First-principles data

- ScInCrF$_{6}$ (scandium indium chromium fluoride) in C2, no. 5, (100) face, d$_{slab}$ = 5.8 Å: r2SCAN+rVV10 largest local spin magnetic moment μ$_{spin}$ 3.262 μB
- Ti$_{3}$Mn$_{2}$ intermetallic in P4/mmm, no. 123, manganese-site cadmium (Cd$_{\mathrm{Mn}}$) (site 1 of 2), 1-in-16 replacement: r2SCAN meta-GGA (remark: doubtful) largest local spin magnetic moment μ$_{spin}$ 3.247 μB
- RbCrSe2 in R3m: mBEEF largest local spin magnetic moment μ$_{spin}$ 3.256 μB
- laitakarite (Bi$_{4}$Se$_{3}$) in R$\bar{3}$m, no. 166, bismuth-site iron (Fe$_{\mathrm{Bi}}$) (3-fold site), Fe doping level: 6.25%: rVV10 largest local spin magnetic moment μ$_{spin}$ 2.834 μB
- CsZn4P2As in P4/mmm, tetragonal, neutral P monovacancy, periodic cell with 32 atoms: MS0 largest local spin magnetic moment μ$_{spin}$ 0.058 μB
- Pb$_{2}$RuBiO$_{6}$ (lead ruthenium bismuth oxide), (001) thin film, slab thickness of about 8 Å, indexed in the ordered cell, Pb atoms nearest the surface replaced with Sr: HISS largest local spin magnetic moment μ$_{spin}$ 1.765 μB
- (11$\bar{2}$0) O3-sodium cobalt oxide surface, d$_{slab}$ = 8.7 Å: r2SCAN meta-GGA (remark: doubtful: the run may have ended in a false, metastable or unconverged electronic or spin state) largest local spin magnetic moment μ$_{spin}$ 3.021 μB
- RhPt2ZnO6 in Cmmm: HSE06 hybrid DFT (remark: doubtful: the k-mesh, or the interpolation on it, may be too coarse) largest local spin magnetic moment μ$_{spin}$ 0.319 μB